DFT results

rSCAN gives Mg2SeS [P4/mmm] an energy of mixing from MgS and MgSe in the Fm-3m structure of 22.18 meV/atom.